When the etch reaction NiCl2(s) + HI(g) → NiClI(g) + HCl(g) of NiCl₂ in its bulk form (R-3m) is calculated with RPBE//r²SCAN+rVV10 (remark: only r2SCAN+rVV10 has a lab check's verdict), the overall reaction energy per removed atom is 0.61 eV. We ran HSE06-D3(BJ)//r²SCAN+rVV10 on the reaction Zr* + 4 F* + 2 CO(g) → Zr vacancy + ZrF4(CO)2(g) at a top Zr atom (originally bonded to already come out onto the surface, 6.4 Å from its site, and has 6 F) on fluorinated m-ZrO₂(1̄11) with 18.0 F/nm² (1.33 nm² supercell with the surface rebuilt) (remark: not checked against measurements; the surface has many rebuilt forms, and lower ones may exist; the surface is metastable, as it has a lower form) and found that its overall reaction energy per removed atom is 1.93 eV.